{"formula": "Ga₂AlP₂Sb(010) slab", "sg": "No. 44", "case": "slab thickness = 12.0 Å", "xc": "PET-MAD-S 1.6 (machine-learned potential)", "surface energy [J/m²]": 0.85}
{"formula": "KCN(010) slab", "sg": "No. 9", "case": "slab thickness = 10.9 Å", "xc": "DFT-LDA", "remark": "doubtful: it includes the strain energy of another functional's geometry", "surface energy [J/m²]": 0.28}
{"formula": "VRuAg₂(100) slab", "sg": "No. 129", "case": "slab thickness = 8.8 Å", "xc": "rev-vdW-DF2", "remark": "doubtful: it includes the strain energy of another functional's geometry", "surface energy [J/m²]": 1.96}
{"formula": "ZrCoGe(100) slab", "sg": "No. 62", "case": "slab thickness = 13.0 Å", "xc": "DFT (PBEsol)", "surface energy [J/m²]": 2.32}
{"formula": "Ti₂GaSi₃(010) slab", "sg": "No. 38", "case": "slab thickness = 7.1 Å", "xc": "rMS-RPBEl", "remark": "doubtful: it includes the strain energy of another functional's geometry", "surface energy [J/m²]": 2.06}
{"formula": "Ti₃Rh₄Au(101̄0) slab", "sg": "No. 166", "case": "slab thickness = 3.8 Å", "xc": "DFT (PBEsol)", "surface energy [J/m²]": 2.22}
{"formula": "Nb2CuSi2", "sg": "Immm", "case": "(100) surface, 5.5 Å film", "xc": "r2SCAN meta-GGA", "surface energy [J/m²]": 2.62}
{"formula": "HfNb2Mo8", "sg": "C2/m", "case": "(110) surface, 9.3 Å film", "xc": "HSEsol", "remark": "doubtful: it includes the strain energy of another functional's geometry", "surface energy [J/m²]": 3.49}
{"formula": "MgPbSe2", "sg": "R3m", "case": "(11-20) surface, 8.0 Å film", "xc": "r2SCAN meta-GGA", "surface energy [J/m²]": 0.33}
{"formula": "ScGe₃(001) slab", "sg": "No. 63", "case": "slab thickness = 7.6 Å", "xc": "DFT-LDA", "remark": "doubtful: it includes the strain energy of another functional's geometry", "surface energy [J/m²]": 1.24}
{"formula": "ScIrO₄(001) slab", "sg": "No. 14", "case": "slab thickness = 10.6 Å", "xc": "DFT (PBEsol)", "surface energy [J/m²]": 1.31}
{"formula": "PdSnSe₂(112̄0) slab", "sg": "No. 166", "case": "slab thickness = 7.9 Å", "xc": "DFT (PBEsol)", "surface energy [J/m²]": 0.56}
{"formula": "cubic TiAl₃(111) slab", "case": "slab thickness = 11.4 Å", "xc": "PET-OMAD-S (machine-learned potential)", "surface energy [J/m²]": 1.17}
{"formula": "Zr₂Ag₃(100) slab", "sg": "No. 129", "case": "slab thickness = 5.2 Å", "xc": "HSE06 hybrid DFT", "remark": "doubtful: it includes the strain energy of another functional's geometry", "surface energy [J/m²]": 1.59}
{"formula": "Mg₄La₅Al(110) slab", "sg": "No. 123", "case": "slab thickness = 8.2 Å", "xc": "r²SCAN+SOC", "remark": "doubtful: it includes the strain energy of another functional's geometry", "surface energy [J/m²]": 0.82}
{"formula": "YZn2Sn2", "sg": "Cmcm", "case": "(001) surface, 6.5 Å film", "xc": "r2SCAN meta-GGA", "remark": "doubtful: it includes the strain energy of another functional's geometry", "surface energy [J/m²]": 0.91}
{"formula": "Mg3Zr4", "sg": "P63/m", "case": "(0001) surface, 5.0 Å film", "xc": "DFT (PBEsol)", "surface energy [J/m²]": 1.23}
{"formula": "TaCrB₄(112̄0) slab", "sg": "No. 191", "case": "slab thickness = 7.6 Å", "xc": "r2SCAN meta-GGA", "remark": "doubtful: it includes the strain energy of another functional's geometry", "surface energy [J/m²]": 3.03}
{"formula": "BaMnAs₂O₈(100) slab", "sg": "No. 12", "case": "slab thickness = 4.0 Å", "xc": "PBEsol+SOC", "remark": "not the ground state; doubtful: it includes the strain energy of another functional's geometry", "surface energy [J/m²]": 1.14}
{"formula": "ordered Li₃As₀.₅Sb₀.₅(112̄0) slab", "sg": "No. 187", "case": "slab thickness = 9.0 Å", "xc": "r2SCAN meta-GGA", "surface energy [J/m²]": 0.59}
{"formula": "Rh₂Ni(001) slab", "sg": "No. 59", "case": "slab thickness = 15.5 Å", "xc": "HSE06 hybrid DFT", "remark": "doubtful: it includes the strain energy of another functional's geometry", "surface energy [J/m²]": 1.73}
{"formula": "Ti₃Ir(110) slab", "sg": "No. 225", "case": "slab thickness = 6.6 Å", "xc": "HSE06 hybrid DFT", "remark": "doubtful: it includes the strain energy of another functional's geometry", "surface energy [J/m²]": 2.09}
{"formula": "Sr₂NF(001) slab", "sg": "No. 227", "case": "slab thickness = 7.9 Å", "xc": "r²SCAN+D4", "surface energy [J/m²]": 0.61}
{"formula": "MgBiO3", "sg": "R-3", "case": "(11-20) surface, 8.4 Å film", "xc": "MACE-MPA-0 (machine-learned potential)", "surface energy [J/m²]": 0.76}